Calculated properties

Al2GaInLa [Cmcm] | PBEsol | mean distance from In to its 5 nearest neighbours: 2.717 Å
AlInSe4 [C2/m] | r2SCAN+D3(BJ) | mean distance from In to its 5 nearest neighbours: 2.697 Å | mean distance from Al to its 5 nearest neighbours: 2.554 Å
Al5InO18Y6 [Cm] | r²SCAN | mean distance from In to its 5 nearest neighbours: 2.137 Å | mean distance from Al to its 5 nearest neighbours: 1.911 Å
AlF4Ga2InO4 [Amm2] | PBEsol | mean distance from In to its 5 nearest neighbours: 2.051 Å